intermetallic NbFeIrNi [Pmmm, orthorhombic], spins 120° spiral
functional: LDA
average DOS within approximately ±0.4 eV of the Fermi level: 0.833 states/eV per atom
highest spin moment of any atom: 1.265 μB
total energy with respect to the ferromagnetically initialised state: 45.97 meV per Fe atom

Sn3Ge2C7 [P3m1, trigonal]
functional: r²SCAN
average DOS within approximately ±0.4 eV of the Fermi level: 0.052 states/eV per atom

Zr6CN5 [C2/m, monoclinic], -1% uniaxial strain along [010]
functional: revTPSS
average DOS within approximately ±0.4 eV of the Fermi level: 0.283 states/eV per atom

niobium palladium germanide (NbPd3Ge2) [P63/mmc, hexagonal], on the lattice of NbNi3Ge2
functional: GGA-PBEsol
average DOS within approximately ±0.4 eV of the Fermi level: 0.581 states/eV per atom

Ge3Bi2Te6 [R3m, rhombohedral]
functional: LDA
average DOS within approximately ±0.4 eV of the Fermi level: 0.233 states/eV per atom

intermetallic DyCuPb [P4/nmm, tetragonal]
functional: HISS
remark: doubtful: the cells may be in different spin or electronic states, so their differences needn't come from the stated change
average DOS within approximately ±0.4 eV of the Fermi level: 0.420 states/eV per atom
spin polarization P close to the Fermi level: 17.34 %
highest spin moment of any atom: 5.067 μB

NbMoSi2C4 [P3m1], P3m1 order with 20% unlike pairs
functional: r²SCAN
average DOS within approximately ±0.4 eV of the Fermi level: 0.399 states/eV per atom
total energy with respect to the P3m1 configuration with 40% unlike-atom pairs: -97.26 meV per atom

Hf4CP [I41md, tetragonal]
functional: r²SCAN
average DOS within approximately ±0.4 eV of the Fermi level: 0.423 states/eV per atom

Mg4Pd6SnPb [C2/m]
functional: r2SCAN+rVV10
average DOS within approximately ±0.4 eV of the Fermi level: 0.344 states/eV per atom

scandium silver oxide (ScAg2O4) [I41/a, tetragonal], +1.5% uniaxial strain along [001], other dimensions held
functional: GGA-PBEsol
remark: doubtful: the average over energy may be far from the value at the Fermi level itself, and can even change the other way
average DOS within approximately ±0.4 eV of the Fermi level: 0.510 states/eV per atom

Ge3Sn4 [R3c]
functional: SCAN
average DOS within approximately ±0.4 eV of the Fermi level: 0.427 states/eV per atom

NbW3Se6Te2 [P-6m2, hexagonal], +1.6% uniaxial strain along [1-100]
functional: r2SCAN+rVV10
average DOS within approximately ±0.4 eV of the Fermi level: 0.248 states/eV per atom

RuCo2IrRh2Al6 [Pmm2, orthorhombic]
functional: TM
average DOS within approximately ±0.4 eV of the Fermi level: 0.279 states/eV per atom

zirconium cobalt germanide (ZrCoGe) [Pnma, orthorhombic]
functional: AM05
average DOS within approximately ±0.4 eV of the Fermi level: 0.724 states/eV per atom

intermetallic Ta3TiMn8In4 [Pm-3m, cubic]
functional: rMS-RPBEl
remark: doubtful
average DOS within approximately ±0.4 eV of the Fermi level: 0.716 states/eV per atom
spin polarization P close to the Fermi level: -4.03 %
highest spin moment of any atom: 2.776 μB

intermetallic Ca4PtAg [C2/c, monoclinic], +2.4% biaxial strain in the (001) plane, other dimensions held
functional: r²SCAN
average DOS within approximately ±0.4 eV of the Fermi level: 0.615 states/eV per atom
total energy per atom referenced to zero strain: 7.055 meV per atom
mean in-plane stress σ∥ (positive = tensile): 1.555 GPa

Mn2PdFe9 [P4/mmm]
functional: GGA-PBEsol
average DOS within approximately ±0.4 eV of the Fermi level: 1.231 states/eV per atom
spin polarization P close to the Fermi level: 15.86 %
highest spin moment of any atom: 2.477 μB

Co6Al5Ga3 [Pm], Pm order with 58% unlike pairs
functional: r2SCAN+rVV10
average DOS within approximately ±0.4 eV of the Fermi level: 0.665 states/eV per atom

intermetallic Mg4Pd3Cu [Fmmm, orthorhombic]
functional: GGA-PBEsol
average DOS within approximately ±0.4 eV of the Fermi level: 0.352 states/eV per atom

Ta5CoRu5Pt [Imm2], +4.5% shear strain between [010] and [001]
functional: GGA-PBEsol
average DOS within approximately ±0.4 eV of the Fermi level: 0.767 states/eV per atom
total energy per atom referenced to zero strain: 9.886 meV per atom
shear stress σs: 4.833 GPa

La2GaAl2Sn [Ama2]
functional: GGA-PBEsol
average DOS within approximately ±0.4 eV of the Fermi level: 0.461 states/eV per atom
total energy with respect to the P-6m2 configuration with 25% unlike-atom pairs: -24.20 meV per atom

Ru3Pd3Al5Sn [Cmm2], on the lattice of Ru3Pd3Al5Ga
functional: r²SCAN
average DOS within approximately ±0.4 eV of the Fermi level: 0.216 states/eV per atom

Ta2Mo2S7Te [P3m1, trigonal], +0.5% uniaxial strain along [1-100]
functional: r2SCAN+D3(BJ)
average DOS within approximately ±0.4 eV of the Fermi level: 0.348 states/eV per atom
total energy per atom referenced to zero strain: 0.251 meV per atom
uniaxial stress σ (positive in tension): 0.937 GPa

intermetallic Au5Co [Cmmm, orthorhombic], no spin
functional: GGA-PBEsol
average DOS within approximately ±0.4 eV of the Fermi level: 1.308 states/eV per atom